With r2SCAN+rVV10, we obtain for a surface Zr atom (bonded to 6 O, and to O of the adsorbate; 1.2 Å below the adsorbate-free surface's top heavy atom) beside reacted EtCOOH (split into C3H5O2 (on Zr) and H (on O)) on hydroxylated monoclinic ZrO2(-111), with 4.5 bridging OH per nm² (coverage 0.75 per nm²) (remark: other products may be lower) a distance from Zr to its nearest bonded O neighbour of 2.07 Å, a longest Zr–O bond length of 2.26 Å and a d(Zr–O_ads) of 2.18 Å.